compound	functional	remark	Pugh's ductility index (B/G)	vl [km/s]	S-wave velocity VS [km/s]	vm [km/s]	TD [K]	glass limit of κ_lat [W/m-K]
cubic antiperovskite Mn₃AgN	r2SCAN	metallic, and in good metals electrons carry most of the heat	1.50	5.87	3.49	3.86	489	1.3